First-principles data

| crystal | symmetry | case | functional | remark | result |
|---|---|---|---|---|---|
| wurtzite Al0.75Sc0.25N with Si on 6.25% of the cation sites and compensating vacancies on 2.08% of the cation sites | - | (0001) film at 0% biaxial strain, one quasi-random Al32Sc12Si3N48 cell, uniform polarization reversal through the layered hexagonal structure | r2SCAN+rVV10 | this method missed its lab check; real films switch at far lower fields | intrinsic switching field from the maximum slope of the energy path, forward 26.7 MV/cm; backward-switching intrinsic Ec, from the steepest gradient of the energy–polarization path 27.9 MV/cm |
| amorphous In₂O₃ (a-In₂O₃) | - | In atom (bonded to 6 O; 3.14 Å from the defect) at interstitial H (charge +1; as a hydroxyl; nearest metals In at 2.5 Å, In at 2.6 Å, In at 2.7 Å, In at 2.8 Å and In at 3.0 Å) | LAK on r2SCAN geometries | such values missed their lab check, which had only other elements; a learned potential made the glass | ¹¹⁵In quadrupole coupling C_Q (eQV_zz/h) 189 MHz |
| non-crystalline GeS₂ | - | one N2 molecule, at one cell's bottleneck, centred 2.5 Å from the nearest atom of the undisturbed glass, closest contact N to S 2.93 Å, at the transition state | r2SCAN+rVV10 | a learned potential made the glass | net charge of the molecule from Bader analysis -0.05 e; molecular bond length d 1.114 angstrom; max. atomic displ. (host atoms) 0.74 angstrom; strain energy of the glass network 0.31 eV |
| bond scission of adsorbed SiHF₃ that gives SiHF₂* and F* on iridium (100) | - | - | rev-vdW-DF2 | this method missed its lab check; the path may rise further; it probably has a faster way to split; only an estimate, as no saddle converged; a reactant or product has no intact minimum; further bonds break past the saddle | Ea,app (from the gas-phase reactant) 0.09 eV |
| breakdown of Co(CH₂CHCH₂)(CO)₂ already adsorbed on Co/Si-terminated CoSi₂(110) into Co(CH₂CHCH₂)(CO)* and CO* | - | - | RPBE//rev-vdW-DF2 | the saddle is mainly another motion than the bond's breaking | intrinsic activation energy of the surface step, from the adsorbed reactant 0.64 eV |
| Sb grain-boundary diffusion in the (10-11)[1-210] symmetric tilt GB of HCP Ru | - | - | RPBE | the same calculation in r2SCAN missed its lab check | total activation energy for diffusion along [1-210] 3.25 eV; total activation energy for diffusion along [10-1-2] 3.88 eV; minimum activation energy over directions, referenced to bulk diffusion -1.15 eV; segregation-corrected activation energy difference, Qgb + E_seg − Q_bulk (easiest direction) -1.44 eV |
| Ag diffusion along the coincidence interface of Cu(111) with N-terminated wurtzite AlN(000-1) | - | matched at 13:9 surface cells, rotated by 13.9°, AlN strained by -2.2% and -2.2% | RPBE | the same calculation in r2SCAN missed its lab check; an idealized interface; the cell's two interfaces act on each other across the thin layer | energy of substitutional Ag above the most favourable Ag configuration there 0.00 eV; relative stability of the Ag_Cu–V_Cu pair (energy above the most stable Ag state there) 0.13 eV; ΔE_int for Ag (interstitial or interstitialcy, relative to the most stable Ag state there) 0.14 eV |
| MgO | Fm-3m | Na on Mg's site next to Na on Mg's site, charge -1, spin 1/2, about C2v symmetry, nucleus: O with 6 Mg at 2.11 to 2.19 Å, 2.64 Å from the atom with the most spin | hybrid DFT (HSE06) | HSE06, which gave the structure, may spread the hole too far | principal component of A(¹⁷O) with the smallest absolute value 10.1 MHz; ¹⁷O HFC principal value Aii (second largest in magnitude) 10.2 MHz; ¹⁷O A-tensor eigenvalue of largest magnitude -87.7 MHz; core spin-polarisation contribution to A_iso(¹⁷O) 27.7 MHz |
| h-boron nitride | - | Si(B)–V(N) complex, at the measured lattice, charge -1, spin 1/2, about C2 symmetry, nucleus: B with 3 N at 1.42 to 1.44 Å, 2.68 Å from the atom with the most spin, mean of 2 alike | DD-PBE0 on HSE06 geometries | - | isotropic hyperfine parameter a for ¹¹B 1.58 MHz; ¹¹B anisotropic hyperfine constant b (A∥ = a + 2b) 1.03 MHz; nuclear quadrupole coupling constant of ¹¹B 3.76 MHz; atomic spin population (Voronoi partitioning) 0.015 electrons |
| Si-N cleavage reaction in silicon nitride wet etching by aqueous H₂F₃⁻ (model cluster Si(NHSiH₃)(NH₂)₂-NH₂) | - | 3 further explicit waters, etchant at 1 mol/L, associative path | ωB97M-V/SMD//B3LYP-D4 | this method missed its lab check; ωB97M-V's Si-N barriers are far below those from measured etch rates | activation free energy at 25 °C (largest rise from the reactants or any earlier minimum) 23.2 kJ/mol; log10 of the Eyring rate constant per bond (s⁻¹) at 25 °C and 1 M etchant 8.7 |
| interstitial oxygen near the HfO₂/Ge(001) heterointerface | - | 5.9 Å into the amorphous HfO2 from interface 1, the upper (001) face of Ge against HfO2, bonded to 3 Hf + 1 O at charge 0, bonded to 3 Hf at charge -2, Fermi level at the VBM of Ge, against O2 molecules | DFT (r2SCAN) | one site in one model; includes a wider rearrangement of the stack; the defect moves or rebonds away from this site; its depth differs with its charge; not checked against measurements | formation energy (q = -2) -0.02 eV |
| TS of the protolysis SiHCl₂NH₂(g) + NH₃(g) → SiCl₂(NH₂)₂(g) + H₂(g) | - | singlet path | ωB97X-D3(BJ) | - | r(Si–H) for the bond being broken 1.81 angstrom; Si-H Mayer bond order (breaking bond) 0.50; r(H–N) for the bond being broken 1.26 angstrom; H-N Mayer bond order (breaking bond) 0.42; r(Si–N) for the bond being formed 1.84 angstrom; Si–N Mayer bond order (forming bond) 0.83 |
| wurtzite ZnO(10-10) fluorinated to 11.9 F/nm² | - | C atom (in C2H6In; bonded to 3 H and In; C-In 2.15 Å) of reacted InMe3 (split into C2H6In (on F and O) and CH3 (on Zn)), coverage 0.75 per nm² | r2SCAN on r2SCAN+rVV10 geometries | the surface is metastable, as it has a lower form; other products may be lower | C Bader charge (ground state) -0.50 e; Bader atomic charge q(C) in the core-hole final state, hole charge counted -1.24 e; extra electrons in the adsorbate's Bader volumes with the core hole relative to the ground state (overestimate of charge transfer) 0.14 |
| trinickel aluminide | Pm-3m, no. 221 | chemical (antisite) disorder, long-range order parameter 0.49, where 1 is ordered and 0 random, begun with parallel moments, atoms at rest, averaged over directions, two spin channels in parallel | PBEsol + Kubo-Greenwood | not checked against measurements; spin mixing could raise it; spin-orbit coupling, which is left out, would probably raise it; any ferromagnetism of this host is weak, and may not be real | ρ_res 65.9 μΩ cm |
| unsupported (100) nanosheet comprising 6 cationic layers of orthorhombic Pca21-Hf₀.₅Zr₀.₅O₂ | - | polar axis c, Hf and Zr in alternate planes, with 2 H2O taken up on each face per 26 Å² cell | LDA on r2SCAN+rVV10 geometries | not checked against measurements; sensitive to the arrangement of H | vacuum-level shift on going from the negatively to the positively polarised face -0.33 eV |
| clean Ti(0001) | - | ordered monolayer of the thiol C4H10S (R-SH → RS* + ½ H2, R = butyl) | optB88-vdW on rev-vdW-DF2 geometries | not checked against measurements; r2SCAN+rVV10's magnetism here may be an artefact; a small difference, which magnifies errors; at one density or more, without spin, though the layer may be magnetic | grafting energy per additional molecule between grafting densities of 3.85 and 4.49 nm⁻² (negative = favourable) -2.1 eV; grafting energy per additional molecule between grafting densities of 4.49 and 5.39 nm⁻² (negative = favourable) -3.7 eV |
| amorphous InGaZnO_x (In/Ga/Zn molar ratio 1/4/1) | - | O atom (bonded to 1 In and 2 Ga; 3.55 Å from the defect) at interstitial H (charge -1; as H on metal; nearest metals Ga at 1.6 Å, Ga at 1.6 Å, Ga at 2.5 Å, Ga at 3.1 Å and Ga at 3.3 Å) | HSE06 on r2SCAN geometries | such values missed their lab check; a learned potential made the glass; usually not the lowest form at this charge; includes a lasting rearrangement of the glass | C_Q(¹⁷O) 5.69 MHz |
| oxygen vacancy near the interface of silicon (001) with HfSiO₄ | - | 7.1 Å into the amorphous HfSiO4 from interface 1, the upper (001) face of Si against HfSiO4, total charge 0, reaction: the O vacancy + H2 → 2 H on its cations | DFT (r2SCAN) | one path at one site in one model; not checked against measurements | EIS relative to neutral site + H₂(g) -0.23 eV; transition-state energy relative to the isolated neutral site and gas-phase H₂ 0.41 eV; EFS − E(site⁰) − E(H₂, gas) -0.73 eV |
| gallium mononitride | - | Mn(Ga)–Sc(Ga) complex, charge +2, spin 1, about Cs symmetry, nucleus: Sc with 4 N at 2.04 to 2.14 Å, part of the defect, 3.18 Å from the atom with the most spin | PBEsol on HSE06 geometries | transition-metal guests' couplings missed their lab check | isotropic component of the ⁴⁵Sc hyperfine interaction 9.39 MHz; axial anisotropic part b of the scandium-45 hyperfine tensor (A∥ = a + 2b) 1.00 MHz |
| interstitial oxygen near the SiO₂/Si(111) heterointerface | - | 2.9 Å into the amorphous SiO2 from interface 1, bonded to 1 O + 1 Si at charge 0, bonded to 2 Si at charge -2, Fermi level at the VBM of Si, against O2 molecules | hybrid DFT (HSE06) | one site in one model; not checked against measurements | formation energy (q = 0) 1.56 eV; formation energy (q = -1) 2.16 eV |
| third intermediate in the aqueous cleavage of the Si-O bond of SiF3-OAl(OH)2(H2O) (a cluster model of a silicate of Al) by HF with H3O⁺ | - | 3 further explicit waters, etchant at 1 mol/L, its parts already together, associative path; at this point: adduct | ωB97M-V/SMD//B3LYP-D4 | - | Si(central)–O(leaving) Wiberg index 0.47; intrinsic atomic orbital partial charge on the central silicon atom 1.99 e; IAO atomic charge on the departing O atom -0.85 e |
| the product complex of the gas-phase ligand exchange MoOCl4 + Ga(CH3)3 → MoO(CH3)Cl3 + Ga(CH3)2Cl | - | singlet | PW6B95-D3(BJ)//ωB97X-D3(BJ) | not checked against measurements | relative enthalpy ΔH at 298 K (isolated reactants taken as zero) -129.1 kJ/mol |
| the second transition state in the aqueous cleavage of the Si-O bond of Si(OH)3-OB(OH)2 (a cluster model of borosilicate glass) by water (helped by NH3) | - | 3 further explicit waters, etchant at 1 mol/L, associative path; at this point: Si-O breaks | B3LYP-D4/C-PCM | - | Si–O distance to the leaving group 2.280 angstrom; imag. freq. (abs. value) 169 cm-1 |
| RuSi | Pm-3m | interstitial Ar, most stable site, Ar takes a site of Si and pushes that atom out, Ar next to 8 Ru and 7 Si, host Si displaced off the lattice sites | DFT (r2SCAN) | rough, from a coarse k-mesh | trace of the relaxation volume tensor 34.3 Å3 |